Calculated properties

We ran r2SCAN on Zr$_3$SnN(011) surface [Cmcm, orthorhombic] and found that its surface energy per unit area is 1.76 J m-2.